Computed values

DFT-LDA run on fcc Ir (Fm-3m) finished: electronic DOS in a window of about ±0.2 eV centered on the Fermi energy = 0.889 states/eV per atom, average v_F = 8.119 10⁵ m/s
optB88-vdW run on ZnAgPt₂ (Pmmm) finished: electronic DOS in a window of about ±0.2 eV centered on the Fermi energy = 0.342 states/eV per atom, average v_F = 7.807 10⁵ m/s, isotropic shear modulus μ (Hill approximation) = 36.91 GPa, E_VRH = 102.8 GPa, Poisson's ratio (Voigt–Reuss–Hill average) = 0.392, longitudinal sound velocity v_l (polycrystalline) = 3.745 km s⁻¹